Task: estimate the r²SCAN result for orthorhombic Ca₃AgIn in Cmcm.
Answer: Ag 4d electron count per atom (filled states) 9.9, DOS-weighted average of E − EF over occupied Ag 4d states -4.69 eV, In 5s electron count per atom (filled states) 1.7, DOS-weighted average of E − EF over occupied In 5s states -5.28 eV, In 5p electron count per atom (filled states) 3.5 and DOS-weighted average of E − EF over occupied In 5p states -1.23 eV

Q: What does r²SCAN+rVV10 give for monoclinic Be(IO₃)₂ in C2/c?
A: The I 5p electron count per atom (filled states) is 2.3, the occupied I 5p band centre relative to the VBM is -5.00 eV, the O 2p electron count per atom (filled states) is 4.9 and the occupied O 2p band centre relative to the VBM is -2.31 eV.

Task: estimate the r²SCAN result for tetragonal Ta₄MoAs₄ in I4/m.
Answer: Ta 5d electron count per atom (filled states) 4.1, DOS-weighted average of E − EF over occupied Ta 5d states -2.87 eV, Mo 4d electron count per atom (filled states) 5.3, DOS-weighted average of E − EF over occupied Mo 4d states -2.84 eV, As 4s electron count per atom (filled states) 1.6 and DOS-weighted average of E − EF over occupied As 4s states -11.66 eV

Q: What does r²SCAN give for tetragonal Rh₂Zn₃ in P4/m?
A: The Rh 4d electron count per atom (filled states) is 8.8, the DOS-weighted average of E − EF over occupied Rh 4d states is -2.19 eV, the Zn 3d electron count per atom (filled states) is 10 and the DOS-weighted average of E − EF over occupied Zn 3d states is -7.15 eV.

Q: What does r²SCAN+rVV10 give for C5H11GdO8 in P21/m?
A: The C 2p electron count per atom (filled states) is 2.3, the occupied C 2p band centre relative to the VBM is -4.25 eV, the O 2p electron count per atom (filled states) is 4.8 and the occupied O 2p band centre relative to the VBM is -2.71 eV.

Q: What does r²SCAN give for monoclinic CaTa₂O(P₄O₁₃)(P₂O₇) in C2/m?
A: The Ta 5d electron count per atom (filled states) is 2.4, the occupied Ta 5d band centre relative to the VBM is -4.34 eV, the P 3p electron count per atom (filled states) is 1.1, the occupied P 3p band centre relative to the VBM is -5.59 eV, the O 2p electron count per atom (filled states) is 5.0 and the occupied O 2p band centre relative to the VBM is -2.93 eV.

Task: estimate the r²SCAN result for Ba4Au in Pm-3m.
Answer: Ba 5p electron count per atom (filled states) 6.0, DOS-weighted average of E − EF over occupied Ba 5p states -14.75 eV, Au 5d electron count per atom (filled states) 9.8 and DOS-weighted average of E − EF over occupied Au 5d states -4.91 eV

Task: estimate the r²SCAN result for Sc4TeSe in P21/m.
Answer: Sc 3d electron count per atom (filled states) 2.0, DOS-weighted average of E − EF over occupied Sc 3d states -1.59 eV, Te 5s electron count per atom (filled states) 1.7, DOS-weighted average of E − EF over occupied Te 5s states -12.94 eV, Te 5p electron count per atom (filled states) 4.6 and DOS-weighted average of E − EF over occupied Te 5p states -4.66 eV

Task: estimate the r²SCAN result for orthorhombic Rh₂SiAs in Pmn2₁.
Answer: As 4p electron count per atom (filled states) 3.3 and DOS-weighted average of E − EF over occupied As 4p states -4.83 eV

Task: estimate the r²SCAN+U result for rhombohedral ThPuBr₆ in R3̄.
Answer: Br 4p electron count per atom (filled states) 5.3 and occupied Br 4p band centre relative to the VBM -4.67 eV

Task: estimate the r²SCAN+rVV10 result for Zr5Te8 in C2/m.
Answer: Zr 4d electron count per atom (filled states) 3.0, DOS-weighted average of E − EF over occupied Zr 4d states -2.91 eV, Te 5s electron count per atom (filled states) 1.8, DOS-weighted average of E − EF over occupied Te 5s states -11.76 eV, Te 5p electron count per atom (filled states) 4.4 and DOS-weighted average of E − EF over occupied Te 5p states -3.40 eV

Task: estimate the r²SCAN result for tetragonal V₄Cr₃Rh in P4/mmm.
Answer: V 3d electron count per atom (filled states) 3.9, DOS-weighted average of E − EF over occupied V 3d states -1.91 eV, Cr 3d electron count per atom (filled states) 5.2, DOS-weighted average of E − EF over occupied Cr 3d states -1.84 eV, Rh 4d electron count per atom (filled states) 8.2 and DOS-weighted average of E − EF over occupied Rh 4d states -3.94 eV